Simulation summary

## 1T-PtS2
r²SCAN+rVV10 results
cohesive energy with SOC: 4.34 eV/atom
measured: cohesive energy 4.25 eV per atom (heats of formation)

## HfZr3O8 (P1)
DFT (r2SCAN) results
cohesive energy with SOC: 7.53 eV/atom

## Sc2WO6 (P42/mnm)
DFT (r2SCAN) results
cohesive energy with SOC: 6.82 eV/atom

## FeIrO6Zn (P-31c)
DFT (r2SCAN) results
cohesive energy with SOC: 4.39 eV/atom

## ordered Hf0.5Ti0.5O2 (P2/c)
DFT (r2SCAN) results
cohesive energy with SOC: 7.22 eV/atom

## CrF6Ta (I4/mmm)
DFT (r2SCAN) results
cohesive energy with SOC: 5.06 eV/atom

## baddeleyite-type NOTa
DFT (r2SCAN) results
cohesive energy with SOC: 7.22 eV/atom

## HfMgN2 (R-3m)
DFT (r2SCAN) results
cohesive energy with SOC: 5.99 eV/atom

## triclinic O3W
DFT (r2SCAN) results
cohesive energy with SOC: 6.33 eV/atom
measured: cohesive energy 6.3084 eV per atom (triclinic, 0 K)

## Na2IrH7 (C2/c)
r²SCAN+rVV10 results
cohesive energy with SOC: 2.85 eV/atom

## O7TaY3 (C2221)
DFT (r2SCAN) results
cohesive energy with SOC: 7.32 eV/atom

## O6Pt3Zn (Cmmm)
DFT (r2SCAN) results
cohesive energy with SOC: 4.26 eV/atom

## CaWO4 (I41/a)
DFT (r2SCAN) results
cohesive energy with SOC: 6.37 eV/atom

## Hf3ZrO8 (I-42m)
DFT (r2SCAN) results
cohesive energy with SOC: 7.60 eV/atom

## O5TaV (P4/n)
DFT (r2SCAN) results
cohesive energy with SOC: 6.57 eV/atom

## ZnWO4 (P2/c)
DFT (r2SCAN) results
cohesive energy with SOC: 5.54 eV/atom

## M'-O4TaY (P2/c)
DFT (r2SCAN) results
cohesive energy with SOC: 7.39 eV/atom

## O8W2Zr (P213)
DFT (r2SCAN) results
cohesive energy with SOC: 6.60 eV/atom

## Li3O4Ta (P2/c)
DFT (r2SCAN) results
cohesive energy with SOC: 5.66 eV/atom

## PtS (P42/m)
DFT (r2SCAN) results
cohesive energy with SOC: 4.52 eV/atom
measured: PtS (P42/mmc): cohesive energy 4.83 eV per atom

## 3R-WS2 (R3m)
r²SCAN+rVV10 results
cohesive energy with SOC: 5.60 eV/atom
measured: WS2 (P63/mmc): cohesive energy 5.78 eV per atom